Simulation summary

rev-vdW-DF2//r²SCAN+rVV10 run on (3-dimethylaminopropyl)dimethylindium adsorbed on α-cristobalite SiO2(101) with 4.9 single silanols per nm², adsorbed as the whole molecule, 0.61 per square nanometre (remark: the same calculation in r2SCAN+rVV10 missed its lab check) finished: adsorption energy, defined as E(adsorbate/surface) − E(surface) − E(free adsorbate) = -0.70 eV
rev-vdW-DF2//r²SCAN+rVV10 run on COS on Si(100)-(2×1) bearing an OH–H pair on every dimer in the same-side (non-alternating) arrangement along the row, adsorbed as the whole molecule, 0.85 per square nanometre (remark: not checked against measurements; at best metastable, as a reacted form is lower in r2SCAN+rVV10) finished: adsorption energy, defined as E(adsorbate/surface) − E(surface) − E(free adsorbate) = -0.23 eV